DFT results

RPBE ΔSCF on r2SCAN+rVV10 geometries run on pristine tantalum (110) substrate, surface Ta atom (bonded to 10 Ta, and to Ru of the adsorbate; 0.1 Å above the adsorbate-free surface's top heavy atom; one of 2 alike) beside the adsorbed product of the step RuCp2 → Ru(C5H5)* + C5H5*, at a coverage of 0.81/nm² (remark: its lab check passed, but had no case like this; the product may have lower forms) finished: core-level Ta 4f7/2 binding energy (from the Fermi level, calibrated to one measured line) = 22.14 eV, core-level Ta 4f7/2 binding-energy shift (relative to the substrate's own line) = 0.57 eV
PBEsol ΔSCF on r2SCAN+rVV10 geometries run on bare cubic TaN(100), distorted, surface Ta atom (bonded to 5 N, and to 2 C of the adsorbate; 0.7 Å below the adsorbate-free surface's top heavy atom) beside intact adsorbed CoCp2, coverage 0.65 per nm² (remark: its lab check passed, but had no case like this; the thin slab distorts; the surface is metastable, as it has a lower form; partly dissociated, with a bond stretched by over 18%; the slab is probably too thin, so it may be 0.4 eV off; its calibration, in a metal, may not carry over) finished: core-level Ta 4f7/2 binding energy (from the Fermi level, calibrated to one measured line) = 23.77 eV